DFT results

crystal	space group	case	functional	remark	formation energy [eV per atom]	lab value
Sr$_{2}$HfTiO$_{6}$	No. 38	-	DFT (LDA)	doubtful: it includes the strain energy of another functional's geometry	-3.6	-
Ga$_{4}$PAs$_{2}$Sb	No. 156	-	MACE-MPA-0+D3(BJ) (machine-learned potential)	-	-0.2	-
BaAlGe	No. 187	-	DFT (LDA)	-	-0.5	-
PbSiGe$_{2}$	No. 115	-	DFT-PBEsol	-	0.2	-
VSi	No. 62	-	MACE-MPA-0 (machine-learned potential)	doubtful: it relaxed to a cell whose proportions differ from the given one's by over 8%	-0.4	-
GaAlO$_{3}$	No. 155	R32 chemical order, 12% hetero-pairs	DFT-PBEsol	-	-2.5	-
Co$_{4}$NiSi$_{10}$	No. 71	-	DFT-PBEsol	-	-0.6	-
FePd$_{3}$B$_{4}$	No. 6	-	DFT-PBEsol	-	-0.1	-
Al2NbC3	Immm	-	DFT-PBE	-	0.1	-
Ba$_{2}$CaTi$_{3}$O$_{9}$	No. 38	-	LAK	doubtful: it includes the strain energy of another functional's geometry	-3.4	-
VGe2Sb	R3m	-	DFT (LDA)	-	0.2	-
In2NP	R3m	-	DFT-PBEsol	-	0.1	-
ZnTe (zinc telluride)	No. 186	-	DFT-PBE	-	-0.5	ZnTe (F-43m): formation enthalpy = -30 kcal/mol (298 K)
ordered Mg$_{0.8}$Zn$_{0.2}$O	No. 139	-	DFT-PBE	-	-2.4	-
HfNbO4	No. 115	-	DFT-PBE	-	-2.9	-
Ta$_{3}$Fe$_{3}$C	No. 227	-	DFT-PBE	-	-0.3	-
Pt$_{3}$Co$_{5}$Si$_{8}$	No. 8	-	DFT-PBE	-	-0.6	-
Ba$_{2}$HfZrN$_{4}$	No. 99	-	MACE-MPA-0 (machine-learned potential)	-	-1.4	-
Co$_{2}$NCl	No. 115	-	PET-OMat-S (machine-learned potential)	-	0.0	-
LiH$_{4}$GaO$_{4}$	No. 10	-	LAK	doubtful: it includes the strain energy of another functional's geometry	-1.5	-
Er4CoCd	F-43m	-	DFT-PBE	-	-0.3	-
Ba2ZrTiO6	Fm-3m	-	vdW-DF	-	-3.5	-
SbGaAs2	P3m1	-	DFT-PBE	doubtful: it includes the strain energy of another functional's geometry	0.0	-
Ni$_{5}$BiO$_{8}$	No. 166	-	PBE+U	-	-1.2	-
Cr$_{2}$NCl	No. 156	-	PET-OMat-S (machine-learned potential)	-	-0.4	-
ordered TaGe$_{0.5}$Si$_{1.5}$	No. 5	-	DFT-PBEsol	-	-0.5	-
GeSb2Te4	R3m	-	PET-MAD-S 1.6 (machine-learned potential)	doubtful: it includes the strain energy of another functional's geometry	-0.1	GeSb2Te4 (layered tetradymite-like, R-3m): formation enthalpy = -79.14 kJ/mol (298 K, silver-saturated, extrapolated from 455-505 K, EMF of galvanic cells)
BaS$_{3}$ (barium trisulfide)	No. 113	-	PET-OMat-S (machine-learned potential)	-	-1.1	-
Ga$_{4}$NAs$_{2}$Sb	No. 25	-	DFT-PBEsol	-	-0.1	-
Rb$_{2}$PbCl$_{6}$ (rubidium hexachloroplumbate)	No. 225	-	SCAN	-	-1.5	formation enthalpy = -1293 kJ/mol (single crystal, 298 K)
NaNbO$_{3}$ (sodium niobium oxide)	No. 160	-	DFT-PBE	doubtful: it includes the strain energy of another functional's geometry	-2.5	NaNbO3 (orthorhombic, Pbcm): formation enthalpy = -1287 kJ/mol (298 K)
In$_{7}$P$_{2}$As$_{5}$	No. 160	-	DFT-r2SCAN	-	-0.4	-